At the DFT-r2SCAN level, TaCo (Pm-3m) shows a density of 13.75 g/cm3, a crystal binding energy relative to isolated atoms of 6.55 eV per atom and an electronic DOS g(E_F) of 0.279 per eV per atom.

According to r²SCAN+rVV10, TiTa2O7 (#14) has a density of 7.64 g/cm3, an energy relative to competing phases of 9 meV atom⁻¹ and a crystal binding energy relative to isolated atoms of 7.35 eV per atom.

At the r²SCAN+rVV10 level, Mn2SiTe4 (#62) shows a density of 5.44 g/cm3, an energy relative to competing phases of 31 meV atom⁻¹ and a crystal binding energy relative to isolated atoms of 3.45 eV per atom.

At the DFT-r2SCAN level, Sr4O2(SO4)S (#1) shows a density of 4.01 g/cm3, an energy relative to competing phases of 77 meV atom⁻¹ and a crystal binding energy relative to isolated atoms of 5.05 eV per atom.

According to r²SCAN+rVV10, Bi2PtO6 (#149) has a density of 9.48 g/cm3, an energy relative to competing phases of 58 meV atom⁻¹ and a crystal binding energy relative to isolated atoms of 4.15 eV per atom.

According to DFT-r2SCAN, Nb3Pd4C3 (#129) has a density of 9.47 g/cm3, an energy relative to competing phases of 97 meV atom⁻¹, a crystal binding energy relative to isolated atoms of 6.21 eV per atom and an electronic DOS g(E_F) of 0.61 per eV per atom.

At the DFT-r2SCAN level, Ti8MnCu7 (P4mm) shows a density of 6.38 g/cm3, an energy relative to competing phases of 50 meV atom⁻¹, a crystal binding energy relative to isolated atoms of 4.35 eV per atom and an electronic DOS g(E_F) of 0.57 per eV per atom.

At the r²SCAN+rVV10 level, Rh2WO7 (#14) shows a density of 7.56 g/cm3, an energy relative to competing phases of 59 meV atom⁻¹, a crystal binding energy relative to isolated atoms of 5.47 eV per atom and an electronic DOS g(E_F) of 0.26 per eV per atom.